Within r²SCAN, CsDyS₂ [#194] is found to have a density of states within about 0.2 eV of the Fermi energy of 1.112 states/eV per atom, a spin polarisation near the Fermi level of -100 % and a largest single-site spin moment (m_max) of 4.882 Bohr magnetons.
monoclinic NaN₃ was studied in GW (G0W0 from r2SCAN), where its theoretical minimum direct band gap equals 8.306 eV.
Within MACE-MPA-0 (machine-learned potential), La3Ga2 [I4/mmm] (remark: doubtful: it relaxed to a cell whose proportions differ from the given one's by over 8%) is found to have a C44 of 24.94 GPa, a Poisson's ratio (Hill) of 0.320, a longitudinal wave velocity of the polycrystalline aggregate of 3.217 km s⁻¹, a speed of sound (shear waves, polycrystal) of 1.655 km s⁻¹ and a θD from elastic constants of 179.8 K.
B19 WIr [#51] (+1.6% biaxial strain in the (001) plane, other dimensions held) was studied in PET-OMat-S (machine-learned potential), where its E_strained − E_unstrained equals 17.90 meV per atom and its average in-plane normal stress (+ tensile, − compressive) equals 11.45 GPa.
Mn₄BC [#97] was studied in GGA-PBEsol (remark: doubtful: the cell and its end members may not have kept one structure), where its ΔE_mix vs. I4/mcm Mn₂B and I4/mcm Mn₂C equals 18.16 meV per atom.
YAl₃O₆ [#148] was studied in GGA-PBEsol, where its mean atomic volume equals 10.5 Å3/atom.
Within mBEEF, SnHfO₃ [#160] (-1.5% biaxial strain in the (0001) plane) is found to have a theoretical minimum direct band gap of 3.318 eV.
AuAg₃ [#139] (-1% biaxial strain in the (001) plane) was studied in HSE (remark: without LO-TO splitting), where its top zone-centre optical mode equals 153 cm⁻¹.